| Formula | System | Theory | Remark | Integrated IR absorption intensity per cell, polarised along the surface normal [km/mol] |
|---|---|---|---|---|
| bare buckled-dimer Si(100)-p(2×2) surface | band of the rock of CH3 bonded to Si (mixed with the antisymmetric Si-C stretch of CH3 bonded to Si; the 3rd highest in wavenumber of 3 such; 2 modes per cell) at the reacting site after the step SiMe3(NMe2) → SiMe3* + NMe2*, 1.2 nm² per periodic cell | DFT (PBEsol) | not checked against measurements; the product may have lower forms | 0.0 |
| hydroxylated (101) face of α-cristobalite SiO₂ with 4.9 OH nm⁻² present as single silanols | band of the antisymmetric C-H stretch of CH3 bonded to N (the 2nd highest in wavenumber of 3 such; one mode per cell) at the reacting site after the step O-H* + Mo(NtBu)2(NMe2)2 → O-Mo(NtBu)2(NMe2)* + HNMe2, 1.6 nm² per periodic cell | r2SCAN+rVV10 | not checked against measurements; the product may have lower forms | 0.7 |